{"formula": "Pd2InS3", "sg": "P-3m1", "xc": "r²SCAN", "formation energy [eV/atom]": -0.46}
{"formula": "K2Hg2CdTe4", "sg": "C2/m", "xc": "r2SCAN+rVV10", "formation energy [eV/atom]": -0.61}
{"formula": "Pt2Zn3Ge2", "sg": "P63/mmc", "xc": "r²SCAN", "formation energy [eV/atom]": -0.35}
{"formula": "KFeAuI5", "sg": "C2/c", "xc": "r2SCAN+U+rVV10", "formation energy [eV/atom]": -0.53}
{"formula": "LaWB4", "sg": "Pbam", "xc": "r²SCAN", "formation energy [eV/atom]": -0.49}
{"formula": "Sr3PtGa10O20", "sg": "C2/m", "xc": "r²SCAN", "formation energy [eV/atom]": -2.21}
{"formula": "Zn2TeSe", "sg": "P-4m2", "xc": "r2SCAN+rVV10", "formation energy [eV/atom]": -0.66}
{"formula": "Ba2BiCu3O6", "sg": "P4/mmm", "xc": "r²SCAN", "formation energy [eV/atom]": -1.56}
{"formula": "Mg2AuAl", "sg": "P63/mmc", "xc": "r²SCAN", "formation energy [eV/atom]": -0.41}
{"formula": "cubic potassium manganese chloride", "xc": "r2SCAN+U", "formation energy [eV/atom]": -1.89, "measured": "KMnCl3 (phase not stated): formation enthalpy -223.4 kcal/mol (298 K, solution calorimetry)"}
{"formula": "C12H12Ag2CoN8", "sg": "P-421c", "xc": "r2SCAN+rVV10", "formation energy [eV/atom]": 0.01}
{"formula": "Ni12Ga3Sn", "sg": "P4/mmm", "xc": "r²SCAN", "formation energy [eV/atom]": -0.23}
{"formula": "Cs3Mo2Br9", "sg": "P63/mmc", "xc": "r2SCAN+U+rVV10", "formation energy [eV/atom]": -1.47}
{"formula": "C12H20Cl2N2O2Pd", "sg": "P21", "xc": "r2SCAN+rVV10", "formation energy [eV/atom]": -0.25}
{"formula": "BiRu2O7", "sg": "I212121", "xc": "r²SCAN", "formation energy [eV/atom]": -0.98}
{"formula": "antiperovskite Fe3NiN", "xc": "r²SCAN", "formation energy [eV/atom]": -0.05}
{"formula": "Mg3NiPt2", "sg": "Cmmm", "xc": "r²SCAN", "formation energy [eV/atom]": -0.65}
{"formula": "Rb2InCrI6", "sg": "I4/m", "xc": "r2SCAN+U+rVV10", "formation energy [eV/atom]": -1.00}
{"formula": "BaAg2HfSe4", "sg": "I222", "xc": "r2SCAN+rVV10", "formation energy [eV/atom]": -1.17}
{"formula": "Fe3OF5", "sg": "Cmmm", "xc": "r2SCAN+U", "formation energy [eV/atom]": -2.37}
{"formula": "Hf3Ag2", "sg": "I4/mmm", "xc": "r²SCAN", "formation energy [eV/atom]": -0.03}
{"formula": "Sr3Ga2Al2", "sg": "C2/m", "xc": "r²SCAN", "formation energy [eV/atom]": -0.36}
{"formula": "Th2Mn12P7", "sg": "P-6", "xc": "r²SCAN", "formation energy [eV/atom]": -0.72}
{"formula": "Ru2GeAs", "sg": "Pmc21", "xc": "r²SCAN", "formation energy [eV/atom]": -0.29}